Calculated properties

When the recoil ejection of Mo from the surface of surface obtained by adding 1.2 H atoms per nm² to bare Mo(110) (θ = 0° kick along the outward normal to Mo, 7.981 eV, anchored by 10 Mo-Mo and 1 Mo-H bonds, 1.11 Å below the highest atom, 0.84 nm² cell, 0 K, single trajectory) is calculated with r2SCAN molecular dynamics, the rise of the Mo (at 137.19 fs) is 3.53 Å, the rise of the Mo (at 174.59 fs) is 4.01 Å and the rise of the Mo (at 220.79 fs) is 4.52 Å.
We ran r2SCAN+rVV10 on a shorted capacitor of polar (Pca21) HfO2 (001) between Mo(110) electrodes (8 cation planes thick, bcc Mo strained to fit the film, abrupt single-domain model, polarization counted from cubic fluorite, with 1/2 O removed for each outermost cation at its top interface, at the bottom electrode) (remark: this method missed its lab check; includes any change in the interface's bonding) and found that its change in the electron barrier on polarization switching (pointing away from the electrode minus toward it) is -0.74 eV and its effective screening length is -0.061 Å.
We ran hybrid DFT (HSE06) on C on O's site next to Sr on Zr's site in monoclinic ZrO2 [P21/c] (charge +1, spin 1/2, on the O site with 3 Zr at a mean 2.09 Å, about C1 symmetry, nucleus: Zr with 7 O at 2.02 to 2.42 Å and 1 C at 2.77 Å, 2.77 Å from the atom with the most spin) (remark: this charge is never the stable one; the isotropic part lacks core polarization) and found that its axial ⁹¹Zr hyperfine coupling b (A∥ = a + 2b) is -1.59 MHz.
When interstitial B in Mo3Al [Pm-3n] (under 1 bar each of B2H6 and H2, if no compound forms) is calculated with RPBE on rescaled r2SCAN geometries (remark: not checked against measurements), the log10 of the solubility in B atoms per host atom (100 °C) is -24.8, the log10 of the solubility in B atoms per host atom (400 °C) is -11.2 and the log10 of the solubility in B atoms per host atom (800 °C) is -4.8.